an O vacancy holding two H in amorphous In-Ga oxide (In:Ga = 1:5), Fermi level at the conduction band minimum, against ½O2 and ½H2 | HSE (remark: a learned potential made the glass; not checked against measurements) | SD of E_form over sites (charge state +2): 0.54 eV | SD of E_form over sites (charge state 0): 0.21 eV
fluorine incorporated in place of oxygen in an amorphous oxide of In, Ga and Zn in the atomic ratio 3:2:1, n-type limit (EF at the CBM), references ½F2 and ½O2 | HSE06 (relaxed in HSE06) (remark: a learned potential made the glass; not checked against measurements) | SD of E_form over sites (charge state +1): 0.28 eV
single H substituting for one O in amorphous Ga–Zn oxide of composition Ga:Zn = 1:5, n-type limit (EF at the CBM), references ½O2 and ½H2 | HSE (remark: a learned potential made the glass; not checked against measurements) | SD of E_form over sites (charge state +1): 0.42 eV
V_O defect in amorphous In-Ga oxide, In/Ga = 2/1, EF at the CBM, referenced to ½O2 | HSE06 (relaxed in HSE06) (remark: a learned potential made the glass; not checked against measurements) | SD of E_form over sites (charge state +2): 0.65 eV
substitutional H on an O site (H_O) in amorphous InGaZnO4 quenched at 3 K/ps, n-type limit (EF at the CBM), references ½O2 and ½H2 | r²SCAN (remark: a learned potential made the glass; not checked against measurements; some of its traps are shallow in r2SCAN, and may ionise in a larger cell) | SD of E_form over sites (charge state -1): 0.43 eV
chlorine incorporated in place of oxygen in an amorphous oxide of In, Ga and Zn in the atomic ratio 4:2:3, n-type limit (EF at the CBM), references ½Cl2 and ½O2 | HISS (remark: a learned potential made the glass; not checked against measurements) | SD of E_form over sites (charge state +1): 0.73 eV
H interstitial in amorphous In-Ga-Zn-O (In:Ga:Zn = 1:2:1), EF at the CBM, referenced to ½H2 | HSE (remark: a learned potential made the glass; not checked against measurements; some of its traps are shallow in r2SCAN, and may ionise in a larger cell) | SD of E_form over sites (charge state -1): 0.39 eV
an O vacancy in amorphous In-Ga-Zn oxide (In:Ga:Zn = 5:1:3), Fermi level at the conduction band minimum, against ½O2 | HISS (remark: a learned potential made the glass; not checked against measurements) | SD of E_form over sites (charge state +2): 0.59 eV
N on O's site in amorphous Ga2O3, Fermi level at the conduction band minimum, against ½N2 and ½O2 | HSE06 (relaxed in HSE06) (remark: a learned potential made the glass; not checked against measurements, and a related check on crystals missed) | SD of E_form over sites (charge state +1): 0.41 eV | SD of E_form over sites (charge state 0): 0.20 eV | SD of E_form over sites (charge state -1): 0.30 eV
interstitial O in amorphous In-Zn oxide (In:Zn = 5:1), Fermi level at the conduction band minimum, against ½O2 | DD-PBE0 (remark: a learned potential made the glass; not checked against measurements, and a related check on crystals missed) | SD of E_form over sites (charge state 0): 0.21 eV | SD of E_form over sites (charge state -2): 0.29 eV
V_O containing one H in amorphous In_1Ga_1Zn_4O_x, n-type limit (EF at the CBM), references ½O2 and ½H2 | HSE06 (relaxed in HSE06) (remark: a learned potential made the glass; not checked against measurements; some of its traps are shallow in r2SCAN, and may ionise in a larger cell) | SD of E_form over sites (charge state -1): 0.46 eV
hydrogen interstitial defect in a-In-Ga-O, In/Ga = 3/1, EF at the CBM, referenced to ½H2 | DD-PBE0 (remark: a learned potential made the glass; not checked against measurements) | SD of E_form over sites (charge state +1): 0.19 eV